Formula  Symmetry  Case  Method  Remark  Result
α-quartz O2Si  P3_221  zirconium-potassium pair (Zr_Si–K_i), charge 0, spin 1/2, about C1 symmetry, nucleus: Zr with 4 O at 1.98 to 2.03 Å, part of the defect and with the most spin  PBEsol on HSE06 geometries  this charge is never the stable one  Voronoi spin population of the atom 0.571 electrons
fluorinated m-HfO2(001) with 7.6 bridging F/nm²  -  C atom (bonded to O and 2 C, and to O of the surface) of intact adsorbed hexafluoroacetylacetone (enol), surface concentration Γ = 0.95 nm⁻²  r2SCAN ΔSCF on r2SCAN+rVV10 geometries  its lab check passed, but had no case like this; one of several forms of this termination; the surface is metastable, as it has a lower form; at best metastable, as a reacted form is lower  binding energy E_b of the carbon 1s level with respect to the vacuum level of the surface without adsorbates (calibrated to one measured line) 294.73 eV